Simulation summary

crystal	space group	case	method	result
rhombohedral Al7PAs6	R3m	-1% isotropic strain within the (0001) plane	DFT-PBEsol	directionally averaged hole effective mass (harmonic mean) 0.276 m_0; elastic strain energy 2.376 meV/atom; mean in-plane normal stress in the tension-positive convention -1.667 GPa
Mg2Zn4SeTe5	P3m1	-	PET-OMat-S (machine-learned potential)	volume 30.1 Å³/atom
cubic SnIrZrLi	F-43m	-	DFT-HSE06	volume 16.6 Å³/atom
cubic potassium hexafluoroantimonate	Fm-3m	uniaxial [001] strain of +1.5%	GW (G0W0@PBE)	computed E_g (direct) 10.45 eV
rhombohedral GaPd6Ba2As	R-3m	-	DFT-PBEsol	B_0 92 GPa
Hg3Cd2Se5	R-3m	-	PET-OMat-S (machine-learned potential)	volume 24.2 Å³/atom
ZrNH	P4222	-	RPA@r2SCAN	heat of formation -0.91 eV atom⁻¹
orthorhombic Ag2W2NbTa3	Pmm2	12 GPa	DFT-r2SCAN	computed bandgap 0.00 eV
orthorhombic Ni3Co2W2	Cmmm	-	r2SCAN+rVV10	computed bandgap 0.00 eV
Al2Si2P3Br3	-	two-dimensional structure	WC	computed bandgap 2.37 eV
cubic ZnFeMnMo	F-43m	-	DFT-PBEsol	total magnetic moment per atom 0.22 μ_B/atom
C6H16B2Cl4N2	P-1	+4.5% biaxial strain in the (001) plane, other dimensions held	r2SCAN+D3(BJ)	electron band mass 1.14 m_0